HSE06 run on C₆Hf₂Nb₃Ti (110) [C2/m, monoclinic], 9.0 Å thin film finished: workfunction = 3.36 eV
r²SCAN+D3(BJ)+SOC run on NaPoSe₂ (101) [I4₁/amd, tetragonal], 10.7 Å thin film (remark: doubtful) finished: workfunction = 4.07 eV
PBEsol run on CaCuGaLa (110) [F-43m, cubic], 12.8 Å thin film finished: workfunction = 3.11 eV
optB86b-vdW run on SSb₂SeTe, Pb_Sb (site 4 of 6) in a sheet, substituted fraction x = 1/18 (remark: doubtful: the cells may differ in a second way, such as a distortion that only some of them made, so their differences needn't come from the stated change) finished: workfunction = 5.75 eV
TM run on BiSn₂Sr₂, film with its surfaces parallel to the (110) planes, around 9 Å in thickness, indices relative to the ordered structure's axes, outermost Sn exchanged for In finished: workfunction = 3.06 eV
r²SCAN+D3(BJ)-ATM run on RuSb₂Sr (100) [P4/nmm, tetragonal], 10.9 Å thin film finished: workfunction = 3.97 eV
PBEsol run on MgSc₂Se (11-20) [R-3m, rhombohedral], 9.0 Å thin film finished: workfunction = 3.24 eV
r2SCAN run on GaPtZr₄ (101) [P4/mcc, tetragonal], 4.2 Å thin film finished: workfunction = 3.72 eV